First-principles data

We ran optB88-vdW//rev-vdW-DF2 on bond cleavage in SiH3N(CH3)2* to yield N(CH3)2* and SiH3* on the Si-terminated TiSi(210) slab (bulk cell with b < c < a) (remark: the same calculation in rev-vdW-DF2 missed its lab check) and found that its activation barrier relative to the adsorbed reactant is 0.56 eV and its E_TS − E(gas-phase reactant) is -1.04 eV.